DFT-PBEsol gives the Zr-Sc-Rh-In compound Zr₃Sc₃Rh₄In₆ in Amm2, orthorhombic (at 8 GPa) a calculated Eg of 0.00 eV. DFT-PBEsol predicts that C₃N₄Zr₇ in R-3m, rhombohedral (-1.5% uniaxial deformation along [11-20]) has a calculated Eg of 0.00 eV. HISS predicts that AsCo₂MgP in Fmm2, orthorhombic (chemically ordered, I4mm) has a calculated Eg of 0.00 eV. r²SCAN+rVV10 predicts that the Y-Au-Ga compound YAuGa in C2/m, monoclinic has a calculated Eg of 0.00 eV.